DFT results

Compound & Space group & System & Theory & Remark & Result \\
\hline
Ag$_{2}$CrGaO$_{4}$ & C2/m & - & r²SCAN & - & a-axis lattice constant 5.144 Å; b lattice parameter 2.988 Å; cell length c 12.42 Å \\
D0c Pt$_{3}$Al & - & Ga$_{\mathrm{Al}}$ defect, site fraction 1/8 & rMS-RPBEl & - & D(E) averaged from about 0.4 eV below to about 0.4 eV above E$_{F}$ 0.495 states/eV per atom \\
K$_{2}$SrSnCl$_{6}$ & R3 & Ba$_{\mathrm{K}}$ defect (site 2 of 2), site fraction 1/6 & HSE06 & doubtful: it includes the strain energy of another functional's geometry & ΔE$_{sub}$ -0.76 eV \\
Mg$_{5}$GaSn & P4/mmm & Hg$_{\mathrm{Ga}}$ defect, site fraction 1/8 & LDA & doubtful & D(E) averaged from about 0.4 eV below to about 0.4 eV above E$_{F}$ 0.281 states/eV per atom \\
ordered Hf$_{1.5}$Zr$_{0.5}$CN & R3m & V$_{\mathrm{C}}$ (q = 0) defect (next to 6 Hf), 32-atom supercell, elemental reference states & TM & doubtful: it includes the strain energy of another functional's geometry & formation enthalpy 2.29 eV \\
Ta$_{2}$WV$_{3}$C$_{6}$ & P$\bar{1}$ & Ti$_{\mathrm{V}}$ defect (site 2 of 2), site fraction 1/6 & PBEsol & - & ΔE$_{sub}$ -1.16 eV \\
Rh$_{3}$Sn & P6$_{3}$/mmc & Sn$_{\mathrm{Rh}}$ (q = 0) defect, cell size N$_{atoms}$ = 24 & PBEsol & - & D(E) averaged from about 0.4 eV below to about 0.4 eV above E$_{F}$ 0.804 states/eV per atom \\
Fe$_{2}$Co$_{5}$NiPd$_{4}$ & Cm & - & HSE06 & doubtful: the cells may be in different spin or electronic states, so their differences needn't come from the stated change & D(E) averaged from about 0.4 eV below to about 0.4 eV above E$_{F}$ 0.314 states/eV per atom; spin polarization P close to the Fermi level -35.91 % \\
MnRu$_{5}$Al$_{4}$ (110) surface & P4/mmm & 4.2 Å thick & r²SCAN & doubtful: it includes the strain energy of another functional's geometry & surface energy per unit area 2.51 J/m^2 \\
V2Pd & P4/nmm & (100) surface, 4.4 Å film & r²SCAN & - & mean nearest-neighbor separation 2.422 Å; slab thickness d between the centres of the outermost atoms 3.521 Å; shortest interatomic contact 2.098 Å \\
Ag3Sn & P63/mmc & (0001) surface, 9.5 Å film & rev-vdW-DF2 & doubtful & vacuum work function 4.59 eV \\
InAl4Sb5 & I-4 & (100) surface, 19.7 Å film & HISS+SOC & - & theoretical band gap 0.96 eV \\
rock-salt ScSe & Fm-3m & Cl substituting for Se, 1 in 16 & optB88-vdW & - & D(E) averaged from about 0.4 eV below to about 0.4 eV above E$_{F}$ 0.677 states/eV per atom \\
Ge$_{3}$SiC & C2/m & N$_{\mathrm{C}}$ defect, site fraction 1/6 & LDA & - & D(E) averaged from about 0.4 eV below to about 0.4 eV above E$_{F}$ 0.142 states/eV per atom \\
Sr3Sn2O7 & Cmcm & - & SOGGA11-X & - & theoretical maximum bandgap in the neighbourhood of the Fermi energy 6.187 eV; theoretical energy of the lowest unoccupied state relative to the highest occupied state 6.187 eV \\
Ge$_{2}$SiC & R3m & - & LDA & - & D(E) averaged from about 0.4 eV below to about 0.4 eV above E$_{F}$ 0.142 states/eV per atom \\
Sr$_{2}$MgS$_{3}$ (10$\bar{1}$0) surface & P$\bar{3}$m1 & 14.0 Å thick & HSE06 & - & E$_{vac}$ − E$_{CBM}$ 2.42 eV \\
ordered Hg$_{0.5}$Zn$_{0.5}$Te (100) surface & Pmn2$_{1}$ & 8.9 Å thick & HISS+SOC & - & IP 5.61 eV \\
Hf$_{2}$NbMn$_{8}$Al & P3m1 & - & r²SCAN & - & D(E) averaged from about 0.4 eV below to about 0.4 eV above E$_{F}$ 0.852 states/eV per atom; spin polarization P close to the Fermi level 16.09 %; max. atomic spin moment m$_{s}$ 2.457 μ_B \\
SnPb$_{3}$Se$_{2}$Te$_{2}$ & Fmm2 & - & r²SCAN & - & mean Sn–neighbor distance (6 nearest neighbors) 3.198 Å \\
TiMo$_{2}$NbC$_{4}$ (010) surface & C2/m & 7.7 Å thick & r²SCAN+SOC & doubtful: it includes the strain energy of another functional's geometry & surface energy per unit area 3.11 J/m^2 \\
Cs$_{4}$TeHI & I4mm & Te$_{\mathrm{I}}$ (q = 0) defect, 35-atom supercell, elemental reference states & r²SCAN+D3(BJ)-ATM & doubtful: it includes the strain energy of another functional's geometry & formation enthalpy 2.28 eV \\
PuRu (110) surface & Pm$\bar{3}$m & 9.4 Å thick & PBEsol & doubtful & net magnetic moment μ 2.17 μ_B/atom \\
Nb$_{4}$VC$_{2}$N$_{3}$ & Amm2 & Vac$_{\mathrm{Nb}}$ (q = 0) defect (site 2 of 4), 50-atom supercell, elemental reference states & SCAN+rVV10 & doubtful: it includes the strain energy of another functional's geometry & formation enthalpy 3.23 eV \\
In$_{2}$Ga$_{4}$BP$_{7}$ & Cm & Ga$_{\mathrm{In}}$ (q = 0) defect (site 1 of 2), 28-atom supercell, elemental reference states & WC & doubtful: it includes the strain energy of another functional's geometry & formation enthalpy -0.43 eV \\
YAgS$_{2}$ & P$\bar{4}$2$_{1}$m & V$_{\mathrm{Y}}$ (q = 0) defect, cell size N$_{atoms}$ = 32 & DD-PBE0 & - & theoretical maximum bandgap in the neighbourhood of the Fermi energy 1.928 eV; theoretical energy of the lowest unoccupied state relative to the highest occupied state 0.000 eV; max. atomic spin moment m$_{s}$ 0.173 μ_B \\
Cu$_{2}$GaAsSe$_{4}$ (100) surface & I$\bar{4}$2m & 8.5 Å thick & BEEF-vdW & doubtful: it includes the strain energy of another functional's geometry & surface energy per unit area 0.48 J/m^2 \\
Hf$_{2}$TiSnS$_{4}$Se$_{4}$ & C2/m & - & PET-MAD-S 1.6 (machine-learned potential) & doubtful: it includes the strain energy of another functional's geometry & formation energy from the elements -1.30 eV atom⁻¹ \\
Y$_{4}$SnTe$_{4}$ (010) surface & C2/m & 8.6 Å thick & HSE06 & doubtful: it includes the strain energy of another functional's geometry & surface energy per unit area 0.76 J/m^2 \\
MgSn$_{5}$ & P$\bar{6}$2m & Sn$_{\mathrm{Mg}}$ (q = 0) defect, supercell of 36 atoms, under magnesium-rich conditions & LDA & doubtful: it includes the strain energy of another functional's geometry & formation enthalpy 0.23 eV \\
Ca$_{2}$PdAu$_{3}$In$_{2}$ & P3m1 & V$_{\mathrm{Ca}}$ (q = 0) defect (14-fold site), cell size N$_{atoms}$ = 32 & HSE06 & - & D(E) averaged from about 0.4 eV below to about 0.4 eV above E$_{F}$ 0.380 states/eV per atom \\
ordered Cu$_{2}$GeSTe$_{1.5}$Se$_{0.5}$ & P1 & - & r²SCAN & - & D(E) averaged from about 0.4 eV below to about 0.4 eV above E$_{F}$ 0.300 states/eV per atom; mixing energy relative to Cu$_{2}$GeSSe$_{2}$ and Cu$_{2}$GeSTe$_{2}$ in the Imm2 structure 7.978 meV atom⁻¹ \\